Calculated properties

With HLE16, we obtain for Ge4SeTeS2 in Pm (remark: doubtful) a strong-absorption onset (α = 10 μm⁻¹) of 0.886 eV, a reflectance R at λ = 589 nm of 58.38 %, a 589 nm refractive index of 4.130 and an extinction coefficient κ (λ = 589 nm) of 3.657.
Calculations on trigonal Li2UN2 in P-3m1, #164 with SevenNet-l3i5 (machine-learned potential) yield an atomic volume of 11.7 Å³ per atom.